According to PBE, the (110) face of Li₂ClBr (P4/mmm, tetragonal) (5.3 Å thick film) has a mean distance to the nearest neighbour of 2.513 Å, a distance between the film's outermost nuclei of 3.050 Å and a shortest distance between two atoms of 2.388 Å.
According to PBEsol, the (112̄0) face of GeSiC₂ (R3m, rhombohedral) (H-capped slab of thickness 7.9 Å) has an ionization potential of 4.8 eV.
According to PBEsol, a neutral O vacancy (site 4 of 4) in SrCaRu2O6 (Amm2) (30-atom cell) has a largest shift of a host atom of 0.149 Å.
According to HSEsol, the (001) face of rocksalt tin monotelluride (15.7 Å thick film) has an ionization potential of 4.3 eV.
At the HSEsol level, the (100) surface of CuBiSCl2 (Cmcm) (8.0 Å film) shows an ionization potential of 6.4 eV.
At the optB88-vdW level, Ge substituting for In in HgIn2S4 (I41/amd) (1 in 8) shows a calculated gap between filled and empty levels of 0.000 eV.
According to PBEsol, Li2Ga2AlGe (P1) has a volume of 18 Å³ per atom.
According to PBEsol, the (010) surface of Nb2WMo3 (Cmm2) (4.5 Å film) has a surface energy of 2.9 J/m².
According to SevenNet-0 (machine-learned potential), In3GaP2As2 (Fmm2) has a shear modulus (Hill average) of 23.13 GPa, a Young's modulus (Hill average) of 60.60 GPa, an energy of mixing from In2PAs and Ga2PAs in the P-4m2 structure of 8.444 meV/atom, a Poisson's ratio (Hill average) of 0.310, a Vickers hardness (empirical estimate) of 3.492 GPa and a longitudinal speed of sound in a polycrystal of 4.123 km/s.
According to HSEsol, Pb₃SeTe₂ (P3̄m1, trigonal) has a calculated smallest direct gap of 0.897 eV.
At the PET-MAD-S 1.6 (machine-learned potential) level, W₂TiCN₂ (P6̄m2, hexagonal) shows a bulk modulus of 274 GPa.
According to LDA, the (101̄0) face of caesium calcium bromide (CsCaBr₃) (P6₃/mmc, hexagonal) (20.0 Å thick film) (remark: doubtful: it includes the strain energy of another functional's geometry) has a surface energy of 0.1 J/m².
At the AM05 level, TlTiAsSe5 (P-1) shows a hole mass (harmonic mean over directions) of 0.892 m_e.
According to r²SCAN, the (110) face of CuAu I (6.2 Å thick film) has a work function of 4.9 eV.
According to PBEsol, a neutral Sc vacancy in ScInN2 (R-3m) (28-atom cell) (remark: doubtful) has a net spin moment of the cell of 0.303 μB and a largest spin moment on one atom of 0.021 μB.
According to MACE-MPA-0 (machine-learned potential), the (112̄0) face of wurtzite aluminium phosphide (3.9 Å thick film) has a surface energy of 0.7 J/m².
At the PBEsol level, the lead cadmium selenide PbCdSe₂ (Pmn2₁, orthorhombic) shows a calculated band gap of 0.6 eV.
When bulk CuGaS2 (chalcopyrite, I-42d) is measured, the band gap is 2.38 eV (298 K). According to PBEsol, the (110) face of chalcopyrite copper gallium disulfide (I4̄2d, tetragonal) (7.5 Å thick film) has a calculated smallest direct gap of 1.378 eV.
According to PBEsol, the (110) face of Li-Pt-Ga compound Li₂PtGa (F4̄3m, cubic) (6.3 Å thick film) has a surface energy of 1.1 J/m².
At the WC level, the (112̄0) face of thallium yttrium sulfide TlYS₂ (R3̄m, rhombohedral) (5.9 Å thick film) (remark: doubtful: it includes the strain energy of another functional's geometry) shows a surface energy of 0.8 J/m².
According to RPBE, the Hf-Zr-Fe compound HfZrFe₄ (P6̄m2, hexagonal) has a net moment of 1.0 μB per atom.
According to r²SCAN, Nb₂Ta₂AsP₃ (Cm, monoclinic) has a density of 9.147 g/cm³, a mean distance to the nearest neighbour of 2.542 Å, a lattice constant a of 11.99 Å, a lattice constant b of 3.347 Å, a lattice constant c of 6.749 Å and a β of the conventional cell of 106.4 °.
At the HSE06@PBE level, a 2D form of cadmium zinc chloride CdZnCl₄ shows an ionization potential of 9.0 eV.
According to PBEsol, Nb substituting for V in Fe2VN3 (P3m1) (1 in 4) (remark: doubtful) has a lattice constant a of 2.999 Å, a lattice constant c of 7.490 Å, a mean distance from the doped site to its 4 nearest neighbours of 2.014 Å and a change in volume per atom of 1.614 %.
At the PBE level, Cd4ZnTe5 (Imm2) shows a bulk modulus of 36 GPa.
According to PBE+D3(BJ), Hf₃SSe₅ (Cm, monoclinic) has a lattice constant a of 13.69 Å, a lattice constant b of 3.703 Å, a lattice constant c of 8.805 Å, a density of 7.429 g/cm³, a mean distance to the nearest neighbour of 2.621 Å and a β of the conventional cell of 105.5 °.
At the PBE+U level, the (11-20) surface of anti-CdI2-type Ti2O (P-3m1) (8.9 Å film) shows a work function of 3.2 eV.
At the PBE+D3(BJ) level, Cl incorporated on the Se sublattice (ClSe) (next to 3 Li) in lithium sodium copper selenide LiNa₂CuSe₂ (P6̄m2, hexagonal) (5.56% Cl substitution) shows a calculated widest gap near the Fermi level of 0.246 eV and a calculated gap between filled and empty levels of 0.000 eV.
According to PBEsol, the (11-20) surface of MgZnSe2 (R3m) (10.2 Å film) has a surface energy of 0.4 J/m².
Experimentally, BaS (Fm-3m) has a band gap of 3.78 eV (rock salt, indirect). According to PBEsol, NaCl-type barium sulphide has a calculated widest gap near the Fermi level of 2.037 eV and a calculated gap between filled and empty levels of 2.037 eV.
At the PBE level, Co substituting for Fe in monoclinic FePO4 (P21/c) (1 in 4) shows a net spin moment of the cell of 19 μB and a largest spin moment on one atom of 4.172 μB.
At the r²SCAN+rVV10 level, ZnCd₂MgS₂O₂ (Amm2, orthorhombic) shows a hole mass (harmonic mean over directions) of 0.515 m_e, a shear modulus (Hill average) of 15.66 GPa, a Young's modulus (Hill average) of 44.08 GPa, a highest zone-centre vibration of the computed cell of 557.4 cm⁻¹, a Poisson's ratio (Hill average) of 0.408 and a longitudinal speed of sound in a polycrystal of 4.698 km/s.